{"compound": "Ru3Mo", "space_group": "Pm-3m, #221", "method": "AM05", "density of states within about 0.2 eV of the Fermi level [states/eV per atom]": 0.867}
{"compound": "brucite (MgH2O2)", "system": "uniaxially strained by -0.5% along [11-20]", "method": "PBE+D3(BJ)", "lattice constant a [Å]": 3.152, "lattice constant c [Å]": 4.588, "density [g/cm³]": 2.461, "mean distance to the nearest neighbour [Å]": 1.191, "shortest distance from O to its first shell of neighbours [Å]": 0.965, "longest distance from O to its first shell of neighbours [Å]": 0.965, "experiment": "unstrained MgH2O2 (brucite, P-3m1): a = 3.147, c = 4.769 Å (299 K, X-ray diffraction), density 2.39 g/cm³ (from specific gravity)"}
{"compound": "Ir2CuAl", "space_group": "P3m1, #156", "method": "DFT-PBEsol", "bulk modulus [GPa]": 240}
{"compound": "Pb2ZnSe2Te", "space_group": "I4/mmm, #139", "method": "DFT-PBEsol", "bulk modulus [GPa]": 52}
{"compound": "InB2P3", "space_group": "I-4m2, #119", "method": "DFT-PBEsol", "bulk modulus [GPa]": 120}
{"compound": "InP", "system": "biaxial ε_∥ = -0.5%, (001) plane", "method": "WC", "calculated smallest direct gap [eV]": 0.528, "experiment": "unstrained InP (F-43m): band gap 1.35 eV (300 K)"}
{"compound": "ordered Sc0.5Al0.5N", "space_group": "R-3m, #166", "system": "[0001], [11-20] shear strain component = +2.25%", "method": "DFT-PBEsol", "static dielectric constant": 31.7}
{"compound": "wurtzite MgO", "method": "DFT (LDA)", "calculated band gap [eV]": 3.29, "experiment": "MgO (rock-salt, Fm-3m): band gap 7.8 eV (approximate)"}